Calculated properties

compound, system, functional, remark, O 1s BE shift (initial state only) vs. mean O BE of the defect-free film [eV], "O 1s BE shift (initial state only, same atom, defective minus pristine) [eV]"
a-InGaZnO₄ at a low density of 4.75 g/cm³, "O atom (bonded to 2 In and 1 Ga; 1.91 Å from the defect) at interstitial H (charge -1; as a hydroxyl; nearest metals Ga at 2.3 Å, Zn at 2.4 Å, In at 2.6 Å, Zn at 2.9 Å and In at 3.0 Å)", r²SCAN, "not checked against measurements; a learned potential made the glass; metals trap two of the electrons, and in HSE06 such forms are almost never as stable as charge +1; without the cell's charged background, about 0.2 eV higher per unit of positive charge; with the core hole its sign may differ", -0.10, -0.34